MnFeCo6 (P4/mmm) was studied in MEAM (force field), where its polycrystalline shear modulus in the Voigt-Reuss-Hill approximation equals 77.48 GPa, its VRH-averaged elastic modulus E equals 205.9 GPa, its elastic modulus C11 equals 267.4 GPa, its elastic modulus C12 equals 170.4 GPa, its elastic modulus C13 equals 164.8 GPa and its elastic modulus C33 equals 266.6 GPa.

ZrMoO5 (Pm) (+1% biaxial strain in the (010) plane) was studied in PBE0@PBE, where its theoretical band-gap energy equals 3.2 eV.

AlGa2P3 (I-4m2) (+3% biaxial strain in the (001) plane, other dimensions held) was studied in PBEsol, where its εs equals 13.

Within LDA, high-temperature trivanadium pentoxide (-1% biaxial strain in the (001) plane) is found to have a theoretical band-gap energy of 0.0 eV. In experiments on unstrained V3O5 (monoclinic, low-temperature, P2/c), the optical gap is 0.62 eV (below the 430 K transition, optical data).